At the HSE06@PBE level, the (11$\bar{2}$0) facet of ordered CdS$_{0.5}$Se$_{0.5}$ (space group R3m) (film 4.3 angstroms in thickness) shows a computed band gap of 2.81 eV.
According to DFT-LDA, the (100) surface of Ga2Al3AsSb4 (space group Imm2) (8.7 Å film) has a computed band gap of 0.61 eV.
At the GGA-PBEsol level, a (101) surface slab of GeO$_{2}$ (around 7 angstroms thick, outermost oxygen swapped out for selenium) shows a computed band gap of 0.66 eV.
At the GFN1-xTB (tight binding) level, a sheet of Pt2Se3S shows a computed band gap of 1.07 eV.
As measured, bulk CsBr (CsCl type, Pm-3m) has a band gap of 7.3 eV (mostly low-temperature values). According to HSE, the (001) surface of rock-salt CsBr (space group Fm-3m) (7.2 Å film) has a computed band gap of 5.31 eV.
According to GGA-PBEsol, the (11$\bar{2}$0) facet of CuPt-ordered Ga$_{0.5}$Al$_{0.5}$As (film 8.0 angstroms in thickness) has a computed band gap of 0.99 eV.
At the HSE level, ordered Mg$_{0.5}$Cd$_{0.25}$Zn$_{0.25}$O (space group P4/mmm) shows a computed band gap of 1.84 eV.
At the GGA-PBE level, ScNbPS2 (space group R3m) shows a computed band gap of 0.00 eV.